{"compound": "TiAg", "space_group": "P4/nmm", "system": "(100) surface, 5.7 Å film", "method": "LDA", "work function φ [eV]": 3.98}
{"compound": "Mg2NiZnSn2", "space_group": "R3m", "system": "(11-20) surface, 6.5 Å film", "method": "LDA", "work function φ [eV]": 4.02}
{"compound": "C49 titanium disilicide", "system": "(0 0 1)-oriented surface, 3.6 Å thick", "method": "PBEsol", "work function φ [eV]": 4.39, "measured": "TiSi2 (Fddd): work function = 4.1 eV"}
{"compound": "CoCu", "space_group": "P-6m2", "system": "(11-20) surface, 4.9 Å film", "method": "WC", "work function φ [eV]": 4.34}
{"compound": "TaW3S8", "space_group": "#8", "system": "free-standing 2D crystal, 2 ML", "method": "optB86b-vdW", "work function φ [eV]": 5.88}
{"compound": "manganese phosphide (MnP)", "system": "(100)-oriented film, approximately 8 Å thick", "method": "PBE", "work function φ [eV]": 4.91}
{"compound": "MgGeN2", "space_group": "R-3m", "system": "(10-10) surface, 5.1 Å film", "method": "PBE+D3", "work function φ [eV]": 3.62}
{"compound": "WMoSi2", "space_group": "#164", "system": "(10-10)-oriented surface, 8.1 Å thick", "method": "PBEsol", "work function φ [eV]": 4.67}
{"compound": "Cr2MoS6", "space_group": "#12", "system": "free-standing 2D crystal, 1-layer-thick film", "method": "rev-vdW-DF2", "work function φ [eV]": 5.67}
{"compound": "TaMoS4", "system": "free-standing 2D crystal", "method": "r2SCAN", "work function φ [eV]": 6.13}
{"compound": "lithium metal (Li)", "system": "(11-20)-oriented film, approx. thickness 8 Å, Ag instead of the outermost Li", "method": "PBEsol", "work function φ [eV]": 4.11}
{"compound": "Ir3Pt", "space_group": "P63/mmc", "system": "(0001) surface, 9.0 Å film", "method": "PBEsol", "work function φ [eV]": 5.66}
{"compound": "TaNb3N4", "space_group": "P-6m2", "system": "(11-20) surface, 4.4 Å film", "method": "PBEsol", "work function φ [eV]": 4.09}
{"compound": "Fe2SSe", "space_group": "#99", "system": "free-standing 2D crystal, 2 ML", "method": "LDA", "remark": "doubtful", "work function φ [eV]": 4.18}
{"compound": "NiCuAl", "space_group": "#44", "system": "(1 0 0)-oriented surface, 5.5 Å thick", "method": "PBE", "work function φ [eV]": 4.33}
{"compound": "ScSbSe2Te", "space_group": "#160", "system": "free-standing 2D crystal, 2 ML", "method": "PBE+D3(BJ)", "remark": "doubtful", "work function φ [eV]": 6.07}